r²SCAN+D3(BJ) run on monoclinic Mo2VSe6 (Cm, #8) finished: average distance from Mo to its 6 nearest neighbors = 2.523 Å